We ran DFT-PBEsol on a (10-10) slab of hexagonal Pd2Si (16.8 Å slab) and found that its average nearest-neighbor distance is 2.426 angstrom, its film thickness t from the outermost nuclear positions is 15.25 angstrom and its smallest interatomic separation is 2.353 angstrom.
We ran DFT-PBE on the (110) surface of L10 CoPt in P4/mmm (7.6 Å film) and found that its average nearest-neighbor distance is 2.568 angstrom, its film thickness t from the outermost nuclear positions is 5.689 angstrom and its smallest interatomic separation is 2.548 angstrom.